{"compound": "clean rutile TiO₂(110)", "system": "C atom (in C2H3O2; bonded to 3 H and C) of reacted acetic acid (split into C2H3O2 (on Ti) and H (on O)), at a coverage of 0.87/nm²", "method": "r2SCAN on r2SCAN+rVV10 geometries", "remark": "other products may be lower", "ground-state Bader charge of C [e]": -0.05, "atoms-in-molecules (AIM) charge on C with the core vacancy present and its charge counted [e]": -1.10, "adsorbate Bader electron gain in the core-hole state (overstates charge transfer)": 0.19}
{"compound": "hydroxylated monoclinic HfO2(-111), with 2.3 terminal OH and 2.3 bridging OH per nm²", "system": "C atom (in C10H14IrO4; bonded to 3 H and C; one of 4 alike) of the adsorbed product of the step O-H* + Ir(acac)3 → O-Ir(acac)2* + Hacac, coverage 0.76 per nm²", "method": "r2SCAN on r2SCAN+rVV10 geometries", "remark": "the product may have lower forms", "ground-state Bader charge of C [e]": 0.02, "atoms-in-molecules (AIM) charge on C with the core vacancy present and its charge counted [e]": -1.14, "adsorbate Bader electron gain in the core-hole state (overstates charge transfer)": 0.11, "highest minus lowest initial-state C 1s core-level shift (CLS) among like atoms [eV]": 0.42}